First-principles data

sulfur (space group P32) by DD-RSH-CAM => calculated widest gap near the Fermi level 3.579 eV, calculated gap between filled and empty levels 3.579 eV; vs experimental value: S (orthorhombic, Fddd): band gap 2.6 eV
Y4SiSe3 (space group I4/mmm), neutral V(Se) (site 2 of 2), pure-element reservoirs, 32-atom supercell by PET-OMat-S (machine-learned potential) => formation energy 4.1 eV
Cd7HgO8 (space group Cmmm) by SevenNet-l3i5+D3(BJ) (machine-learned potential) => formation energy -1.0 eV per atom
CaPdCuGa (space group R3m) by GGA-PBEsol => density of states within about 0.2 eV of the Fermi level 0.465 states/eV per atom, mean Fermi velocity 7.143 10⁵ m/s, shear modulus (Hill average) 28.44 GPa, Young's modulus (Hill average) 73.87 GPa, elastic constant C11 149.2 GPa, elastic constant C12 68.33 GPa
HfZrWIr (space group F-43m) by r²SCAN => lattice constant a 6.578 Å, density 15.07 g/cm³, mean distance to the nearest neighbour 2.848 Å, mean distance from W to its 8 nearest neighbours 2.848 Å
Sr3AlO (space group Pm-3m) by MACE-MPA-0 (machine-learned potential) => volume 28 Å³ per atom
Pb2SeTe(110) surface (space group P2/m), 3.8 Å thin film by r²SCAN => ionization energy 4.3 eV
ZnAl2O4 spinel (space group Fd-3m), Ag substituting for Al, 6.25% Ag by DSH (remark: doubtful) => calculated widest gap near the Fermi level 4.625 eV
RhZn7 (space group Fm-3m), neutral Zn vacancy (next to 2 Rh and 10 Zn), 32-atom cell by r²SCAN => density of states within about 0.4 eV of the Fermi level 0.346 states/eV per atom
NbSi26C27 (space group F-43m) by LDA (remark: doubtful) => largest spin moment on one atom 0.000 μB
K2LaO6At(110) surface (space group Fm-3m), 6.1 Å thin film by GGA-PBEsol => electron affinity 4.6 eV
Ru2Rh3Pt4 (space group C2/m), (100) surface, 10.9 Å film by HSEsol (remark: doubtful: it includes the strain energy of another functional's geometry) => surface energy 3.3 J/m²
Hf2NbGa, (110) slab, about 7 Å thick, with indium in place of the outermost gallium by v2-sregTM => work function 4.6 eV
half-Heusler TiNiSb(110) surface, 6.2 Å thin film by vdW-DF-C09 => calculated band gap 0.0 eV
L21 TiFe2Ga(110) surface, 8.1 Å thin film by r²SCAN => surface energy 1.9 J/m²
LaYP2 (space group R-3m), Se(P), 12.5% Se-doped by optB88-vdW => density of states within about 0.4 eV of the Fermi level 0.171 states/eV per atom
Fr2SnI4(100) surface (space group I4/mmm), 6.1 Å thin film by HISS => electron affinity 2.8 eV
ZnCdSn6Te8 (space group I4/mmm) by PET-MAD-S 1.6 (machine-learned potential) => elastic Debye temperature 191.7 K
Fe6Pt2PdNi (space group P4mm) by r²SCAN => density of states within about 0.4 eV of the Fermi level 0.644 states/eV per atom, spin polarisation near the Fermi level -60.67 %, largest spin moment on one atom 3.284 μB
alpha-vanadium pentoxide, Ir(V), 1 out of 8 by HSE => calculated widest gap near the Fermi level 2.247 eV, calculated gap between filled and empty levels 2.247 eV, net spin moment of the cell 2 μB, largest spin moment on one atom 0.824 μB; vs experimental value: undoped V2O5 (Pmmn): band gap 2.3 eV
HfTi2GeO8 (space group Pm), neutral Hf-on-Ti antisite (site 2 of 2), 24-atom cell, from the pure elements by LDA (remark: doubtful: it includes the strain energy of another functional's geometry) => formation energy -0.8 eV
W3MoS7Se (space group Pm) by HSE06@PBE => calculated band gap 1.4 eV
Pd2Ni12Ge7 (space group P-6), neutral V(Pd) (site 1 of 2), pure-element reservoirs, 42-atom supercell by optB88-vdW (remark: doubtful: it includes the strain energy of another functional's geometry) => formation energy 0.7 eV
Y5SiSe4 (space group I4/m), (100) surface, 4.5 Å film by MACE-MPA-0 (machine-learned potential) => surface energy 0.8 J/m²